DFT results

According to r2SCAN, Co at the Ni position in AgNi2Zr2 [#127] (1 out of 12) has a substitution energy E_sub of 0.5 eV.
According to PBEsol, Sn at the Al position in Al3PtLa2 [#166] (1 out of 12) has a substitution energy E_sub of -0.1 eV.
At the r2SCAN+D3(BJ)-ATM+SOC level, Cd at the Al position (site 3 of 3) in Al5In2Sb7 [#119] (1 out of 10) (remark: doubtful: it includes the strain energy of another functional's geometry) shows a substitution energy E_sub of 0.8 eV.
At the PET-OMAD-S (machine-learned potential) level, Au at the Ag position in AgPtNb6 [#200] (1 out of 4) shows a substitution energy E_sub of -1.3 eV.
At the rVV10 level, Sb substituting for Se (site 8 of 10) in Ta2Nb2MoSe10 [Cm] (1 in 30) shows a substitution energy E_sub of 1.8 eV.
At the r2SCAN level, P at the B position in AlRh5Sc2B2 [#127] (1 out of 8) shows a substitution energy E_sub of -0.2 eV.
At the optB88-vdW level, Hg at the Al position (site 1 of 2) in Al3MoNb12 [#47] (1 out of 6) (remark: doubtful: it includes the strain energy of another functional's geometry) shows a substitution energy E_sub of 1.1 eV.
According to r2SCAN, Sb at the Si position (site 1 of 2) in AuCaSrSi3 [#69] (1 out of 12) has a substitution energy E_sub of 0.4 eV.
According to LDA, In at the W position (site 2 of 2) in W2NbTaSe8 [#156] (1 out of 8) (remark: doubtful: it includes the strain energy of another functional's geometry) has a substitution energy E_sub of 4.2 eV.
According to PBEsol, Mg at the Sc position (8-fold site) in Ir5Sc4Y [#123] (1 out of 16) has a substitution energy E_sub of 1.2 eV.
According to LDA, C at the O position (next to 1 Cu) in distrontium copper trioxide [#71] (1 out of 15) (remark: doubtful: it includes the strain energy of another functional's geometry) has a substitution energy E_sub of 8.5 eV.
At the PBEsol level, Sb at the Ni position (site 1 of 2) in kagome-staircase nickel orthovanadate (1 out of 6) shows a substitution energy E_sub of 0.9 eV.
At the r2SCAN+D3(BJ)-ATM level, Pd at the Ta position in wolframite indium orthotantalate (1 out of 4) shows a substitution energy E_sub of 11.2 eV.
According to r2SCAN+D3(BJ), Cl at the S position (site 3 of 4) in ReTaS4 [#2] (1 out of 24) has a substitution energy E_sub of -0.4 eV.
At the PBEsol level, Mg at the Si position in L12 trinickel silicide (1 out of 8) shows a substitution energy E_sub of 1.9 eV.
According to PBEsol, Pb at the W position in alpha-tungsten monocarbide (1 out of 18) has a substitution energy E_sub of 7.9 eV.
At the PET-OMat-S (machine-learned potential) level, Sb at the Te position (site 3 of 4) in Zn3Hg2SeTe4 [#8] (1 out of 12) shows a substitution energy E_sub of 1.1 eV.
According to r2SCAN, P at the C position (next to 3 Mo and 3 Ti) in Mo3Ti5C2N2 [#5] (1 out of 6) has a substitution energy E_sub of 1.8 eV.
According to r2SCAN, Hf at the Ca position in CaBa7 [#225] (1 out of 4) (remark: doubtful: a missing or small moment may come from starting with too little spin, or none) has a substitution energy E_sub of 3.2 eV.
At the LDA level, P at the O position (next to 2 Ta) in cubic pyrochlore calcium pyrotantalate (1 out of 28) (remark: doubtful: it includes the strain energy of another functional's geometry) shows a substitution energy E_sub of 8.7 eV.
According to r2SCAN+rVV10, Ge at the Ga position in GaInSSe [#12] (1 out of 6) has a substitution energy E_sub of 1.5 eV.
According to PBEsol, Fe at the Ru position in Ru2Y5O12 [#12] (1 out of 4) (remark: doubtful: two programs disagree under PBEsol) has a substitution energy E_sub of -0.6 eV.
At the r2SCAN level, Bi at the Te position (next to 3 Ag and 1 Te) in Ag2Te2S [#2] (1 out of 12) shows a substitution energy E_sub of 0.3 eV.
At the WC level, Ag at the Ir position in Al5IrTi [#123] (1 out of 4) (remark: doubtful: it includes the strain energy of another functional's geometry) shows a substitution energy E_sub of 2.8 eV.
At the r2SCAN level, Lu at the La position (site 1 of 2) in NbTaLa2O8 [#3] (1 out of 4) shows a substitution energy E_sub of 0.4 eV.
According to r2SCAN+rVV10, Bi at the Mg position in huanzalaite (magnesium wolframate) (1 out of 4) has a substitution energy E_sub of 6.0 eV.
At the r2SCAN level, La at the Sr position (4-fold site) in Ag3Sr5 [#69] (1 out of 20) shows a substitution energy E_sub of 0.3 eV.
At the AM05 level, Si substituting for Ga in Hf4ZnGa [P4/mcc] (1 in 4) (remark: doubtful: it includes the strain energy of another functional's geometry) shows a substitution energy E_sub of -1.1 eV.
At the SevenNet-0 (machine-learned potential) level, La substituting for Y in BaYF5 [C2/c] (1 in 4) shows a substitution energy E_sub of 0.0 eV.
At the PBEsol level, Fe substituting for Ir in Ti3IrO [I4/mcm] (1 in 8) shows a substitution energy E_sub of 1.5 eV.
At the PBEsol level, Pb at the Bi position in Bi3ScBa4O12 [#229] (1 out of 6) shows a substitution energy E_sub of 0.4 eV.
According to PBEsol, Al at the Ge position (4-fold site) in GaCo4Y2Ge3 [#21] (1 out of 9) has a substitution energy E_sub of 0.3 eV.